Task: estimate the RPBE on r2SCAN geometries result for a Pt atom occupying an Al lattice site (PtAl) in Al$_3$Ni$_2$ (#164) (the lowest of the inequivalent sites, rich limits set by the pure elements or spontaneous vacancies, ignoring other compounds) (remark: not checked against measurements).
Answer: dissolution energy of Pt from bulk Pt (Ni-rich) -0.58 eV and dissolution energy of Pt from bulk Pt (Al-rich) 0.41 eV

Q: What does PBEsol on r2SCAN geometries give for an extra cobalt atom in sp² amorphous BN (charge +1, Fermi level at mid-gap, mean over cells' lowest sites) (remark: not checked against measurements; the glass is a bond-switching model; the glass settled further in some cells)?
A: The E$_{sol}$ (ref. bulk Co) is 2.10 eV and the E$_{sol}$ vs. isolated Co atom is -3.73 eV.